Q: What does r2SCAN give for Mo2AsP3 (Cm)?
A: The enthalpy of formation is -0.48 eV/atom.

Task: estimate the r2SCAN+rVV10 result for hexagonal zirconium(IV) selenide (P-6m2).
Answer: enthalpy of formation -1.48 eV/atom

Task: estimate the r2SCAN result for tetragonal barium manganese arsenide (I4/mmm).
Answer: enthalpy of formation -0.99 eV/atom

Q: What does r2SCAN+rVV10 give for rhombohedral K3La3CeS8 (R-3m)?
A: The enthalpy of formation is -2.15 eV/atom.